{"compound": "SrSeO3", "space_group": "Pnma", "method": "DFT-PBE", "mass density [g/cm3]": 4.12, "cohesive energy (E_coh) [eV/atom]": 4.59}
{"compound": "LiUI6", "space_group": "C2", "method": "r2SCAN+rVV10", "mass density [g/cm3]": 5.27, "ΔE vs. competing phases [meV/atom]": 7, "cohesive energy (E_coh) [eV/atom]": 3.07}
{"compound": "SnOs4ReHf4", "space_group": "R-3m", "method": "DFT-r2SCAN", "mass density [g/cm3]": 17.38, "ΔE vs. competing phases [meV/atom]": 112, "cohesive energy (E_coh) [eV/atom]": 7.38, "DOS at E_F [per eV per atom]": 0.55}
{"compound": "In2Ca3As4", "space_group": "Pnnm", "method": "DFT-r2SCAN", "mass density [g/cm3]": 4.63, "ΔE vs. competing phases [meV/atom]": -17, "cohesive energy (E_coh) [eV/atom]": 3.54, "expt.": "In2Ca3As4 (orthorhombic): density 4.69 g/cm³ (calculated from X-ray cell)"}
{"compound": "SnZn2BaSb", "space_group": "P4/nmm", "method": "DFT-r2SCAN", "mass density [g/cm3]": 6.47, "cohesive energy (E_coh) [eV/atom]": 2.68, "DOS at E_F [per eV per atom]": 0.242}
{"compound": "FeNd2O5", "space_group": "C2", "method": "r2SCAN+U", "mass density [g/cm3]": 6.21, "ΔE vs. competing phases [meV/atom]": 88}
{"compound": "Fe4Se3Br2", "space_group": "P4", "method": "r2SCAN+rVV10", "mass density [g/cm3]": 4.88, "ΔE vs. competing phases [meV/atom]": 93, "cohesive energy (E_coh) [eV/atom]": 3.81}
{"compound": "MoScLa2O6", "space_group": "P21/c", "method": "DFT-r2SCAN", "mass density [g/cm3]": 6.44, "ΔE vs. competing phases [meV/atom]": 38, "cohesive energy (E_coh) [eV/atom]": 6.78}